Calculated properties

PBEsol ΔSCF on r2SCAN+rVV10 geometries run on amorphous HfO2 with 6.7 OH per nm², surface Hf atom (bonded to 6 O, and to Cl of the adsorbate; 1.4 Å below the adsorbate-free surface's top heavy atom) beside intact adsorbed SiMe2Cl2, coverage 0.84 per nm² (remark: its lab check passed, but had no case like this; one small patch, and a learned potential made the glass; at best metastable, as a reacted form is lower; a bond of the surface opens; less sure for a transition metal in a compound) finished: Hf 4f7/2 CLS relative to the substrate component = 0.64 eV